According to HSE06, a (11-20) slab of Na2ZrTeO6 (R-3) (film 5.5 angstroms in thickness) has an average nearest-neighbor distance ⟨dNN⟩ of 1.951 Å and a slab thickness d between the centres of the outermost atoms of 4.852 Å.

According to PBEsol, the (010) surface of Ca6AgGa5 (Cmmm) (23.0 Å film) has an average nearest-neighbor distance ⟨dNN⟩ of 3.085 Å, a slab thickness d between the centres of the outermost atoms of 20.86 Å and a min. internuclear distance of 3.053 Å.